Simulation summary

According to rev-vdW-DF2, the elementary step cyclo[CCHCHCHCH]* ⟶ CHCHCHCCH* on the Al-terminated (100) facet of NiAl (remark: this method missed its lab check) has an activation barrier relative to the adsorbed reactant of 1.48 eV.
According to ωB97M-V//r²SCAN+rVV10, the ligand transfer F* + AlCl(CH3)2 → CH3* + AlFCl(CH3), which hands CH3 to a top Zr atom (originally bonded to 5 F and 3 O; already with 2 CH3 in place of as many F) on m-ZrO₂(1̄11) fluorinated to 18.0 F per nm² (1.33 nm² supercell) (remark: not checked against measurements; the starting surface has a lower form; the surface is metastable, as it has a lower form) has a binding energy of the reactant on the surface before reaction (negative if bound) of -1.46 eV.
At the LC-ωPBE-D3(BJ)/SMD//B3LYP-D4 level, the reaction in which H₂O₂ in water oxidizes the germanium–silicon bond of the SiGe model cluster GeH₂(SiH₃)-SiH₃ (with 2 extra explicit solvent waters and 1 molar etchant, an alternative (concerted oxidation) to the lowest-lying pathway found) (remark: this method missed its lab check; ωB97M-V's barriers for Ge and SiGe are far above those from measured etch rates) shows an effective activation Gibbs energy at 25 °C (maximum rise above the lowest preceding minimum, reactants included) of 165.0 kJ/mol.
At the HSE06 ΔSCF on r²SCAN geometries level, an In atom (neighbours O at 2.05, 2.08, 2.16, 2.22 and 2.22 Å; nearest metal Zn at 2.97 Å; 2.37 Å from the defect) at an O vacancy (charge +2; the missing O was bonded to 1 In and 3 Zn; nearest metals Zn at 2.2 Å, Zn at 2.2 Å, Zn at 2.3 Å, In at 2.4 Å and Zn at 3.0 Å) in amorphous In-Ga-Zn oxide (In:Ga:Zn = 1:3:6) (remark: not checked against measurements; a learned potential made the glass; includes a lasting rearrangement of the glass; without the cell's charged background, about 0.2 eV higher per unit of positive charge) shows a ΔE_B(In 3d) with respect to the pristine-film In average of 0.17 eV.